Calculated properties

Task: estimate the r2SCAN+rVV10 result for the initially bare GaN(10-10) surface at HBr coverage of 4.1 nm⁻² (0.99 nm² slab cell).
Answer: mean Bader charge (added Br bonded to 1 Ga) -0.56 e and mean Br-Ga bond length (added Br bonded to 1 Ga) 2.323 Å

Task: estimate the PBEsol ΔSCF on r2SCAN geometries result for a pair made of a Ta-on-Hf substitution and a Si-on-Hf substitution (Ta<sub>Hf</sub>–Si<sub>Hf</sub>) in HfZrO<sub>4</sub> (#7) (polar orthorhombic phase, Hf and Zr in alternate (001) planes, charge +1, atom: O with 1 Si at 1.70 Å, 2 Zr at 2.20 to 2.39 Å and 1 Hf at 2.79 Å, 1.7 Å from the defect) (remark: such values missed their lab check).
Answer: core-level O 1s binding-energy shift (relative to the same site in the perfect crystal) 0.44 eV and core-level O 1s binding-energy shift (relative to the mean over O's sites in the perfect crystal) 0.67 eV

Task: estimate the binary-encounter-Bethe (BEB) theory on Hartree-Fock orbitals with an ωB97M-V threshold result for gaseous Cr(CO)5(SMe2) (name: pentacarbonyl(dimethyl sulfide)chromium) (remark: not checked against measurements; its ionization threshold is unsure).
Answer: electron-impact ionization rate coefficient (Maxwellian electrons, kT = 2 eV) 9.2e-16 m³/s, electron-impact ionization rate coefficient (Maxwellian electrons, kT = 3 eV) 5.2e-15 m³/s, electron-impact ionization rate coefficient (Maxwellian electrons, kT = 5 eV) 2.8e-14 m³/s and electron-impact ionization rate coefficient (Maxwellian electrons, kT = 10 eV) 1.5e-13 m³/s

Q: What does HSE give for Cr substitution at Mo paired with a neighbouring H adatom, free-standing 2D 2H-MoTe<sub>2</sub> (remark: the same atoms are lower as another defect; such sites, shapes and spins missed their lab check)?
A: The distance from the H atom to its nearest neighbour, Te (charge -1) is 1.70 Å, the height of the H atom above the sheet's outer atomic plane (charge -1) is 1.32 Å, the Bader charge of the H atom (charge -1) is -0.25 e, the distance from the Cr atom to its nearest neighbour, Te (charge -2) is 2.62 Å, the Bader charge of the Cr atom (charge -2) is 0.87 e and the distance from the H atom to its nearest neighbour, Te (charge -2) is 1.70 Å.

Q: What does DD-PBE0 on HSE06 geometries give for Ga on Al's site next to Zn on Al's site in wurtzite AlN (P63mc) (charge +1, spin 1, about Cs symmetry)?
A: The net spin on all the Al atoms is 0.00 electrons, the net spin on all the Ga atoms is 0.00 electrons, the net spin on all the N atoms is 1.90 electrons and the net spin on all the Zn atoms is 0.10 electrons.

Task: estimate the r2SCAN+rVV10//rev-vdW-DF2 result for the reaction Al(hfac)I2* → Al(hfac)I* + I* on Al/Cu-terminated θ-CuAl2(101) (hfac: hexafluoroacetylacetonate) (remark: the same calculation in rev-vdW-DF2 missed its lab check).
Answer: activation barrier from the adsorbed reactant 0.10 eV and energy of the transition state relative to the gas-phase reactant -1.97 eV

Task: estimate the RPBE//r2SCAN+rVV10 result for the etch step *TiF2 + HF(g) → *TiF2-F + H (on 1 O) (HF splitting its H-F bond) on anatase TiO<sub>2</sub>(101) with a fluorinated surface of 5.2 terminal and 5.2 bridging F per nm² (A<sub>cell</sub> = 1.16 nm²) (remark: not checked against measurements).
Answer: adsorption energy before reaction (negative if bound) 0.01 eV and reaction energy (from the separated reactants to the product) 0.98 eV

Task: estimate the harmonic transition-state theory on RPBE//rev-vdW-DF2 result for the reaction SiH<sub>3</sub>N(CH<sub>3</sub>)<sub>2</sub>* → SiH<sub>2</sub>N(CH<sub>3</sub>)<sub>2</sub>* + H* on Ni-terminated δ-Ni<sub>2</sub>Si(100) (axes b < a < c) precovered with 2.9 PF<sub>3</sub> per nm² (slab cell with a surface area of 1.05 nm²) (remark: the layer rearranges into a higher form than its reference, and a lower one may exist; an adsorbed state may be short-lived; it may split as it lands; may be too fast, as any rise to the separated fragments isn't counted).
Answer: log10 of the forward rate constant in s⁻¹ (200 °C) 13.0, log10 of the forward rate constant in s⁻¹ (300 °C) 13.1 and log10 of the forward rate constant in s⁻¹ (400 °C) 13.1

Q: What does r2SCAN+rVV10 on r2SCAN geometries give for interstitial Ti in a-SiN:H with 20 at.% H (E<sub>F</sub> = E<sub>g</sub>/2 above the VBM) (remark: not checked against measurements; the glass is a bond-switching model; no lower charge was tried)?
A: The most stable charge state is 1 e.

Task: estimate the r2SCAN-D4/SMD//B3LYP-D4 with no outer waters result for the aqueous conversion of [Fe(C2H3N3)2(H2O)4]²⁺ (octahedral, quintet, ligand bound by 2 ring N, protonated at ring N ×2) to [Fe(C2H3N3)2(H2O)3]²⁺ (trigonal bipyramidal, quintet, ligand bound by 2 ring N, protonated at ring N ×2) (balanced by liquid water; ligand, in any protonation state: 1,2,4-triazole) (remark: not checked against measurements).
Answer: standard Gibbs energy change at 25 °C 5.3 kJ/mol

Task: estimate the r²SCAN result for a Zn atom (neighbours O at 1.91, 1.91 and 2.06 Å; H at 1.64 Å; nearest metal Ga at 3.01 Å; 1.64 Å from the defect) at an O vacancy with one H 2.6 Å away (charge -1; as H on metal; the missing O was bonded to 3 In and 1 Zn; the metals nearest to the vacant site are Ga at 1.7 Å, In at 1.7 Å, In at 2.5 Å, In at 2.9 Å and Zn at 3.2 Å) in In-Ga-Zn oxide (amorphous, 4:1:1 metal atomic ratio) (remark: such values missed their lab check; a learned potential made the glass; metals trap two of the electrons, and in HSE06 such forms are almost never as stable as charge +1; the sign means little, as η is near 1).
Answer: quadrupole coupling C_Q of ⁶⁷Zn -18.3 MHz and field-gradient asymmetry η 0.95

Q: What does HSE06 on r2SCAN geometries give for interstitial Ga at the perfect 60° dislocation in Si (#227) (Burgers vector 1/2⟨110⟩, line along ⟨110⟩, glide plane (111), core structure: glide set, with a 5/7 ring and its core atoms paired along the line, one defect per 15.4 Å of line) (remark: the same calculation in r2SCAN missed its lab check)?
A: The binding energy to the dislocation (positive if they attract, charge +1) is 1.83 eV.

Q: What does ωB97M-V//r2SCAN+rVV10 give for Cl2 adsorbed on a free monolayer of WSe2 (coverage 0.66 per nm², intact) (remark: not checked against measurements)?
A: The adsorption energy (negative if bound) is -0.14 eV.

Task: estimate the GGA-PBEsol result for the band of the O-H stretch of OH bonded to Si (one mode per cell) at the reacting site before the step O-SiMe3* + ZnEt2 → O-ZnEt* + SiMe3Et (earlier: SiMe3(NMe2) binds at O-H and loses NMe2 as HNMe2) on α-cristobalite SiO2(101) with 4.9 single silanols per nm² (1.6 nm² cell).
Answer: mean length of the stretching bonds 0.975 Å

Q: What does r2SCAN with semicore states give for an O atom (bonded to 2 Ga and 2 Zn at 1.88 to 2.23 Å) in In-Ga-Zn oxide (amorphous, 1:2:1 metal atomic ratio) (undefected host, quenched structure no. 6) (remark: such values missed their lab check; a learned potential made the glass)?
A: The quadrupole coupling C_Q of ¹⁷O is 3.91 MHz.

Task: estimate the rev-vdW-DF2 result for SiH3SiH2 adsorbed on Si-terminated Mo3Si(110) precovered with 7.4 Br per nm² (1.35 nm² cell) (remark: this method missed its lab check on clean surfaces; the layer rearranges into a higher form than its reference, and a lower one may exist; an adsorbed state may be short-lived; an adsorbate has partly split).
Answer: change in adsorption energy from the clean surface (positive if weaker) 2.07 eV

Q: What does r2SCAN with semicore states give for the 36 In atoms in amorphous In-Ga-Zn oxide (In:Ga:Zn = 3:2:1) (defect-free, quenched sample 6) (remark: such values missed their lab check, which had only other elements; a learned potential made the glass)?
A: The mean size of the quadrupole coupling C_Q of ¹¹⁵In (over all) is 206 MHz, the mean size of the quadrupole coupling C_Q of ¹¹⁵In (over the 19 bonded to 5 O) is 200 MHz and the mean size of the quadrupole coupling C_Q of ¹¹⁵In (over the 16 bonded to 6 O) is 213 MHz.

Q: What does r2SCAN-D4//ωB97X-D3(BJ) give for the gas-phase insertion pathway from TiBr<sub>4</sub> + SiHCl to Ti(SiHBrCl)Br<sub>3</sub> (remark: the same calculation in ωB97M-V missed its lab check on transition metals' reaction enthalpies)?
A: The reaction enthalpy at 298 K is -124.8 kJ/mol.

Q: What does DD-PBE0 on HSE06 geometries give for a pair made of a La-on-Zr substitution and a Ga-on-Zr substitution (La<sub>Zr</sub>–Ga<sub>Zr</sub>) in m-ZrO<sub>2</sub> (charge -1, spin 1/2, about C1 symmetry, nucleus: O with 1 Ga at 1.93 Å, 1 O at 2.12 Å, 1 Zr at 2.13 Å and 1 La at 2.48 Å, 2.12 Å from the atom with the most spin) (remark: this charge is never the stable one; the sign means little, as η is near 1)?
A: The quadrupole coupling eQVzz/h of ¹⁷O is 6.75 MHz.

Task: estimate the transition-state theory on rev-vdW-DF2//r2SCAN+rVV10 result for the etch step (*Ge)2GeF2 + HCl(g) → (*Ge)GeClF2 + *GeH (HCl breaking the Ge-Ge back bond; once the site has reacted with 1 HF) on Ge(111), with one H on each top Ge atom (1.25 nm² cell) (remark: r2SCAN+rVV10 missed its lab check on barriers).
Answer: log10 of the rate of crossing the barrier in s⁻¹ (from the gas at 1 Torr, per free site, 25 °C) -17.2, log10 of the rate of crossing the barrier in s⁻¹ (from the gas at 1 Torr, per free site, 250 °C) -8.6, log10 of the rate of crossing the barrier in s⁻¹ (from the gas at 1 Torr, per free site, 600 °C) -3.9, log10 of the rate constant of crossing the barrier in s⁻¹ (from the adsorbed state, 25 °C) -12.2, log10 of the rate constant of crossing the barrier in s⁻¹ (from the adsorbed state, 250 °C) -1.8 and log10 of the rate constant of crossing the barrier in s⁻¹ (from the adsorbed state, 600 °C) 3.8

Task: estimate the binary-encounter-Bethe (BEB) theory on G0W0 levels//ωB97X-D3(BJ) result for gaseous Ge(SiH3)3 (name: tris(silyl)germanium) (remark: not checked against measurements).
Answer: electron energy at the peak of the ionization cross section 55 eV

Task: estimate the TASK on r2SCAN geometries result for Zn<sub>2</sub>SnO<sub>4</sub> (P<sub>4122</sub>) doped to 1.5×10²¹ cm⁻³ with Ta on the Sn sublattice (12.5% of sites) (periodic dopants in charge state q = 0, undoped lattice parameters from r2SCAN, w/o SOC) (remark: not checked against measurements).
Answer: shift on doping of the lowest level into which the valence band edge splits -0.210 eV, spectral weight of the lowest level into which the valence band edge splits 9 %, shift on doping of the second-lowest level into which the valence band edge splits -0.079 eV, spectral weight of the second-lowest level into which the valence band edge splits 55 %, shift on doping of the third-lowest level into which the valence band edge splits 0.015 eV and spectral weight of the third-lowest level into which the valence band edge splits 26 %

Task: estimate the B3LYP-D4/C-PCM result for the third intermediate in the aqueous cleavage of the Ti-N bond of TiF3-NHTi(OH)3 (a cluster model of the oxidised surface of a nitride of Ti) by HO2⁻ (keeping its O-O bond) (3 further explicit waters, etchant at 1 mol/L, a path on which the metal first binds the new group; at this point: with the bond whole and a new group other than water on the metal).
Answer: Ti-N distance (bond to the leaving group) 2.165 Å

Task: estimate the TASK on r2SCAN geometries result for Ta-substituted beta-Ga<sub>2</sub>O<sub>3</sub> (C2/m, Ga-site fraction 2.5%, dopant concentration 9.5×10²⁰ cm⁻³) (ordered array of neutral impurities, 6 nearest-neighbor O, pure host's r2SCAN lattice, local symmetry C<sub>s</sub>, spin-orbit coupling neglected) (remark: the same calculation in HSE06 missed its lab check).
Answer: Fermi level above the valence band edge 5.058 eV, rise of the absorption edge 1.010 eV, optical effective mass of the electrons 0.464 m_e and unscreened plasma energy 1.68 eV